With rev-vdW-DF2, we obtain for a 2D form of BiSb3Te6 (Pm) (1-layer slab) an electron affinity of 4.51 eV.
With HISS, we obtain for a slab model of the (100) surface of AgZnVO4 (approx. thickness 8 Å, Se instead of the outermost O) an electron affinity of 3.69 eV.
Experiment gives GaP (F-43m) an electron affinity of 4 eV (300 K). With LDA, we obtain for a (11-20)-oriented wurtzite gallium monophosphide surface (slab thickness = 7.7 Å) an electron affinity of 3.89 eV.
Calculations on a (001)-oriented Sn3Se4 surface (C2/m) (slab thickness = 12.4 Å) with r2SCAN+rVV10 yield an electron affinity of 4.95 eV.